Calculated properties

Crystal  Symmetry  System  Functional  Remark  Result
MgLaCd  Cmcm  -  LDA  -  DOS within ~0.4 eV of EF 0.735 states/eV per atom
ScPdNi4  F-43m  neutral scandium vacancy (V_Sc), 24-atom supercell, referenced to the pure elements  HSE06  doubtful: it includes the strain energy of another functional's geometry  formation energy 5.53 eV
LaCrOSe2  C2/m  -  PBEsol  -  DOS within ~0.4 eV of EF 0.112 states/eV per atom; near-EF spin polarization 62.28 %; largest local magnetic moment (spin contribution) 2.856 μ_B
Rb2AgNbS4  Fddd  (100) surface, 5.8 Å film  HSE06  -  calculated E_gap 1.08 eV
Co3GaAl2  P4/mmm  substitutional copper on the gallium site (Cu_Ga), substitution level 1/4  MACE-MPA-0 (machine-learned potential)  -  substitutional energy 0.98 eV
CoAl5  I4/mcm  substitutional copper on the cobalt site (Cu_Co), substitution level 1/4  HSE06  doubtful: it includes the strain energy of another functional's geometry  substitutional energy 0.97 eV
ZrTi2Pt9  P-3m1  -  TPSS  doubtful: it includes the strain energy of another functional's geometry  heat of formation -0.91 eV atom⁻¹
PdTe2  P-3m1  Ir substituting for Pd, 25% Ir  optPBE-vdW  -  DOS within ~0.4 eV of EF 0.469 states/eV per atom